DFT results

* CH2CH(O)CHCH* + O* -> CH2CH(O)CHC* + OH* on Ir (111): non-spin-polarized r²SCAN+rVV10//rev-vdW-DF2 in VASP (remark: the same calculation in rev-vdW-DF2 missed its lab check; these minima needn't be the lowest) forward reaction barrier relative to the local minimum directly before the TS 1.160 eV, Ea,rev from the local minimum directly following the TS 1.008 eV